Q: What does r²SCAN+rVV10 give for 1T-Nb$_{2}$CS$_{2}$?
A: The energy barrier for interlayer sliding is 1.58 meV/Å².

Task: estimate the r²SCAN+rVV10 result for Tl$_{2}$C$_{2}$O$_{4}$ (space group P2$_{1}$/c).
Answer: energy barrier for interlayer sliding 8.61 meV/Å² and sliding energy barrier (higher value if there are two interlayer gaps) 8.61 meV/Å²

Task: estimate the optB86b-vdW result for 3R-MoSe2 (space group R3m).
Answer: energy barrier for interlayer sliding 1.84 meV/Å² and sliding energy barrier (higher value if there are two interlayer gaps) 1.84 meV/Å²

Q: What does rev-vdW-DF2 give for TiO2 (space group Pmmn)?
A: The energy barrier for interlayer sliding is 10.01 meV/Å² and the sliding energy barrier (higher value if there are two interlayer gaps) is 10.01 meV/Å².